Simulation summary

formula & space group & case & method & electron effective mass m* [m_e] \\
\hline
TaBiPb$_{2}$O$_{6}$ & R-3, no. 148 & uniaxial strain ε = -1% along [11-20] & DFT (PBE) & 0.64 \\